crystal, space group, system, method, result
SnPtS3Se, P3m1, (0001)-plane biaxial strain: -1.6%, hybrid DFT (HSE06), calculated min. direct gap 2.112 eV
Ga4AlP5, R3m, -, DFT-PBE, lattice parameter along the a axis 3.894 Å; lattice constant c 47.68 Å; crystal density 3.667 g cm⁻³; mean nearest-neighbour distance 2.383 Å
rutile MoO2, P42/mnm, -3% uniaxial strain along [110], DFT (LDA), net magnetization 0.56 Bohr magnetons per atom
Al2TaSbO8, Cm, -, r²SCAN+rVV10, CBM effective mass 0.57 mₑ